Calculations on Cs$_{6}$BiSbSe$_{6}$ [R3m, #160] with HSE yield a calculated smallest direct gap of 2.528 eV, a hole mass (harmonic mean over directions) of 2.253 m_e and a median energy of the optical transitions of 6.166 eV.